First-principles data

| compound | symmetry | functional | remark | formation energy per atom [eV/atom] |
|---|---|---|---|---|
| Ti4C2SbAs | #187 | LAK | doubtful: it includes the strain energy of another functional's geometry | -0.8 |
| ZrRhPdAl | I-4m2 | DFT-PBEsol | - | -0.9 |
| Ag4SrSb2 | #166 | MS-B86bl | - | -0.3 |
| Sc6Ni2PdZn3 | #65 | PET-OMat-S (machine-learned potential) | - | -0.5 |